InGaZnO4 (indium gallium zinc oxide) (P2/m, #10), hafnium-vacancy pair (Hf_In–V_Ga), cation-ordered structure, In site coordinated by 6 O, average distance 2.19 Å, total magnetic moment 1 μB for q = -1 and 0 μB for q = -2
functional: HISS + one-dimensional multiphonon theory with HSE06 coupling
remark: from an extrapolated curve; such values missed their lab check badly, and real capture can be far faster
direct MPE hole capture cross section at 300 K (initial charge -2): 4.8e-15 cm²